DFT results

crystal  symmetry  case  functional  remark  result  measured
tetragonal Ru₂CuO₆  #136  (100) surface plane, 9.0 Å thick  BEEF-vdW  doubtful: it includes the strain energy of another functional's geometry  γ_surf 0.97 J/m2  -
hexagonal Os₂B₃  #194  substitutional silver impurity at the osmium site (Ag_Os), 1/16 substitution  r2SCAN  doubtful  substitution energy 4.09 eV  -
YRh2Bi2  Pmmn  (010) surface, 7.1 Å film  r2SCAN  -  density of states within about 0.2 eV of the Fermi energy 0.693 states/eV per atom  -
1T-hafnium(IV) selenide  -  -  LDA  -  calculated band-gap energy 0.36 eV  band gap = 1.13 eV (CdI2 type, indirect, optical absorption)